Computed values

r²SCAN gives an In atom (bonded to 6 O; 3.96 Å from the defect) at an O vacancy with one H 4.0 Å away (charge -1; as H on metal; the missing O was bonded to 1 In, 1 Ga and 1 Zn; the metals nearest to the vacant site are Ga at 1.4 Å, In at 1.7 Å, Zn at 2.2 Å, Zn at 3.3 Å and In at 3.5 Å) in amorphous InGaZnO4 (remark: such values missed their lab check, which had only other elements; a learned potential made the glass; metals trap two of the electrons, and in HSE06 such forms are almost never as stable as charge +1) a ¹¹⁵In nuclear quadrupole coupling constant (C_Q) of -146 MHz and an electric field gradient asymmetry parameter of 0.74. r2SCAN on r2SCAN+rVV10 geometries gives one HCl molecule in amorphous SiO2 structure of typical density obtained via bond-switching moves (at one cell's bottleneck, in a ring of 7 Si and 7 O atoms, centred 2.27 Å from the nearest atom of the undisturbed glass, closest contact H to O 1.92 Å) (remark: not checked against measurements; the glass is a bond-switching model; the top is approximate, as no saddle converged) an ETS − E_gas for permeation (TS: highest point of the easiest path through the glass, gas: free-gas reference state) of 1.29 eV and an energy barrier for diffusion along the easiest path through the glass (highest point minus lowest-energy site) of 1.40 eV. LAK with a full core hole on r2SCAN geometries predicts that an O atom (of a hydroxyl; neighbours Ga at 1.89 Å (which has 5 O), Zn at 1.95 Å (4 O); H at 0.968 Å; 0.97 Å from the defect) at interstitial H (charge +1; as a hydroxyl; nearest metals Zn at 2.4 Å, Ga at 2.4 Å, Ga at 2.6 Å, Zn at 2.6 Å and Ga at 2.8 Å) in amorphous Ga-Zn-O with Ga:Zn = 2:1 (broadening of 1 eV, energy axis shifted so the ZnO peak matches experiment) (remark: not checked against measurements; a learned potential made the glass; includes a lasting rearrangement of the glass) has an O K-edge σ_abs at peak 1 of 2 of 1.44 Mb and an O K-edge absorption cross section at the 2nd of 2 peaks of 0.56 Mb. ωB97M-V//ωB97X-D3(BJ) gives the reactant complex of the gas-phase reaction CoCp(CO)2 + Si(OCH3)(OSiH3)3 → Co(CH3O)(CO)2 + Si(OSiH3)3(cyclo[CHCHCHCHCH]) (singlet; second reactant: a molecular model of a methoxy group; surface modeled: silica) (remark: not checked against measurements) an enthalpy minus the summed enthalpies of the isolated reactants, all at 298 K of -27.0 kJ mol⁻¹. rev-vdW-DF2 predicts that a layer of F atoms adsorbed on the Mo(110) surface (F at a coverage of 10.7 × 10¹⁸ atoms m⁻²) (remark: this method missed its lab check on pure metals) has an E_ads per F atom vs. gas-phase HF − ½ H2, negative when exothermic of -1.32 eV. G0W0@ωB97X-D3(BJ)//ωB97X-D3(BJ) predicts that gaseous Ir(hfac)(C2H4) (name: (ethylene)(hexafluoroacetylacetonato)iridium) (remark: not checked against measurements) has an electron binding energy of occupied level 19, numbered downward from the highest with degenerate levels taken together of 16.9 eV, an electron binding energy of occupied level 20, numbered downward from the highest with degenerate levels taken together of 17.1 eV, an electron binding energy of occupied level 21, numbered downward from the highest with degenerate levels taken together of 17.8 eV, an electron binding energy of occupied level 22, numbered downward from the highest with degenerate levels taken together of 18.7 eV, an electron binding energy of occupied level 23, numbered downward from the highest with degenerate levels taken together of 19.0 eV and an electron binding energy of occupied level 24, numbered downward from the highest with degenerate levels taken together of 19.6 eV. harmonic transition-state theory on r2SCAN+rVV10//rev-vdW-DF2 predicts that the dissociation of adsorbed BCl2 into adsorbed BCl and Cl on Rh(100) (remark: the same calculation in rev-vdW-DF2 missed its lab check on barriers; no saddle was found on the path) has a log₁₀ of the forward rate constant kf (s⁻¹) at 200 °C of 10.5, a log₁₀ of the forward rate constant kf (s⁻¹) at 300 °C of 11.1, a log₁₀ of the forward rate constant kf (s⁻¹) at 400 °C of 11.6 and a log₁₀(k_−1/s⁻¹), reverse step, per site with θ = 1 for each reacting adsorbate, T = 300 °C of -1.3. ωB97M-V/SMD//B3LYP-D4 gives the third transition state in the aqueous cleavage of the Si-O bond of Si(CH2CH2CF3)(OH)2-OSiH3 (a cluster model of a low-k film or a silane's monolayer) by water (helped by H3PO4) (3 further explicit waters, etchant at 1 mol/L, associative path; at this point: Si-O breaks and H transfer) a Si(central)–O(leaving) Wiberg index of 0.40, an IAO atomic charge at the Si centre of 1.77 e and an IAO charge on the leaving O of -0.92 e. rev-vdW-DF2 gives CH3CH(CH3)NH(ads) → CH3CH(CH3)N(ads) + H(ads) on Al-terminated Ni2Al3(10-11) (remark: this method missed its lab check) an activation energy (Ea) relative to the adsorbed reactant state of 1.54 eV. G0W0@ωB97X-D3(BJ)//ωB97X-D3(BJ) predicts that gaseous IrO4 (name: iridium tetroxide) (remark: not checked against measurements) has an electron binding energy of occupied level 13, numbered downward from the highest with degenerate levels taken together of 31.2 eV. r2SCAN+rVV10 gives the band of the antisymmetric Cu-N stretch of N bonded to two C and two Cu (mixed with the skeletal bend at N bonded to two C and two Cu; one mode per cell) at the reacting site after the step SiMe3(NMe2) → SiMe3* + NMe2* on clean Cu(100) (lateral cell size 1.0 nm²) (remark: such values missed their lab check in r2SCAN+rVV10; the product may have lower forms) a harmonic frequency of 393 cm⁻¹ and a harmonic wavenumber ν̃ of the deuterated analogue (D instead of H) of 355 cm⁻¹. HSE06 ΔSCF on r2SCAN+rVV10 geometries predicts that a surface Zn atom (bonded to 3 O, and to C and Zn of the adsorbate; 1.2 Å below the adsorbate-free surface's top heavy atom) beside intact adsorbed ZnEt2 on hydroxyl-covered wurtzite-type ZnO(0001) bearing 5.6 bridge-bonded OH groups per square nanometer (0.92 nm⁻² coverage) (remark: its lab check passed, but had no case like this; the slab has an unscreened polarization field; the slab's own field lowers the top's lines by roughly 0.2 eV against the substrate's; at best metastable, as a reacted form is lower; a bond of the surface opens) has an EB(Zn 2p3/2) − EB(substrate Zn 2p3/2) of 0.74 eV. DD-PBE0 on HSE06 geometries predicts that the Al_Hf-Si_Hf complex in HfO2 in Pca2_1 (charge 0, spin 1/2, about C1 symmetry, nucleus: Hf with 7 O at 2.04 to 2.25 Å, 2.25 Å from the atom with the most spin) (remark: a lower, rearranged state exists; the electron may be partly the host's own) has a Voronoi atomic spin population ρ of -0.007 electrons. TASK on r2SCAN+rVV10 geometries predicts that iodine-doped 2H-MoTe2 (P63/mmc) at a doping level of 2.6×10²⁰ atoms/cm³ (1% Te-site substitution) (layered bulk crystal, periodic neutral dopants, pristine r2SCAN+rVV10 cell, no SOC) (remark: the same calculation in HSE06 missed its lab check; the sampled k-points may miss some valleys) has an increase in the optical gap ΔEg,opt (undoped host, equal electron density in jellium) of 0.029 eV, an optical effective mass of the undoped host with the same number of electrons added in a jellium background of 0.688 m₀ and an unscreened ωp of the jellium-compensated pristine host at equal electron concentration of 0.721 eV. r²SCAN gives an O atom (bonded to 2 In and 1 Ga; 2.89 Å from the defect) at an O vacancy holding one H (charge +1; as H on metal; the missing O was bonded to 1 In and 2 Ga; nearest metals Ga at 1.9 Å, In at 2.2 Å, Ga at 2.3 Å, Ga at 3.1 Å and Ga at 3.7 Å) in amorphous In-Ga-O with In:Ga = 1:2 (remark: not checked against measurements; a learned potential made the glass; without the cell's charged background, about 0.2 eV higher per unit of positive charge; with the core hole its sign may differ) an initial-state contribution to the O 1s binding energy shift from the average over O atoms in the defect-free film of 0.61 eV and an initial-state contribution to the O 1s binding energy shift, referenced to the same atom with no defect present of -0.06 eV. HSE06 gives the N_O defect in bixbyite In2O3 in Ia-3 (N↑ − N↓ equivalent to 1 μB at q = +2 and 0 μB at q = +1) (remark: one charge is never the lowest (negative U); such barriers missed their lab check, and real ones can be far lower) a classical barrier for electron capture at charge state +2 (configuration-coordinate diagram) of 0.01 eV and a ΔEb for e⁻ capture (Marcus), initial charge state +2 of 0.01 eV.